Computed values

* wurtzite AlN [P63mc], B on Al's site next to a vacancy of Al, charge -1, spin 1, about C1 symmetry, nucleus: Al with 4 N at 1.87 to 1.95 Å, 1.95 Å from the atom with the most spin: PBEsol on HSE06 geometries (remark: the sign means little, as η is near 1) quadrupole coupling eQVzz/h of ²⁷Al 5.21 MHz
* alpha-Al2O3, Hf replacing Al adjacent to a missing Al atom, charge +1, spin 3/2, about C1 symmetry, nucleus: Al with 6 O at 1.83 to 1.96 Å, 3.71 Å from the atom with the most spin: DD-PBE0 on HSE06 geometries (remark: the ground state is unsure) quadrupole coupling eQVzz/h of ²⁷Al -3.05 MHz, net spin on the atom (in its Voronoi cell) -0.010 electrons